Computed values

formula; symmetry; system; functional; offset of occupied surface levels above the VB edge [eV]; bulk CBM minus lowest unoccupied surface-state energy [eV]; direction-averaged surface stress (tensile positive) [N/m]
Ba10(PO4)6S; P-3; (01-12) surface, ending in BaO (out of Ba3O) over O, O (out of PO3), half a plane of Ba, PO2 (out of PO3), 2 Ba (out of Ba3O) and Ba; DFT-r2SCAN; 0.23; 0.28; 0.2